Task: estimate the r²SCAN+rVV10 result for a free-standing (-111) slab of monoclinic (P21/c) HfO2 with 5 cation layers (biaxial strain ε = -3%, bare surfaces) (remark: not checked against measurements; the k-mesh can miss a band edge).
Answer: ionisation energy (mean of both faces) 7.17 eV, depth of the conduction band minimum below the vacuum level, averaged over both faces 2.76 eV and calculated E_gap (counting any surface states) 4.41 eV

Task: estimate the r²SCAN+rVV10 result for a freestanding (111)-oriented Hf0.5Zr0.5O2 thin film 5 cation layers thick, cut from the ferroelectric orthorhombic Pca2_1 phase (polar axis c, Hf and Zr in alternate planes, in-plane lattice relaxed, with areas as cut, bare) (remark: not checked against measurements; the k-mesh can miss a band edge).
Answer: ionization energy at the positive polar face 5.23 eV, ionization energy of the negative polar surface 7.33 eV, χ (P⁺ surface) 2.47 eV, P− surface electron affinity 4.57 eV and calculated E_gap (counting any surface states) 2.76 eV

Task: estimate the r²SCAN+rVV10 result for a freestanding (101)-oriented ZrO2 thin film 8 cation layers thick, cut from the ferroelectric orthorhombic Pca2_1 phase (polar axis c, with 1 × (O²⁻ added on the positive face and O²⁻ taken off on the negative face) per 37 Å² cell) (remark: not checked against measurements; the k-mesh can miss a band edge).
Answer: ionization energy at the positive polar face 6.54 eV, ionization energy of the negative polar surface 5.32 eV, χ (P⁺ surface) 3.03 eV, P− surface electron affinity 1.82 eV and calculated E_gap (counting any surface states) 3.51 eV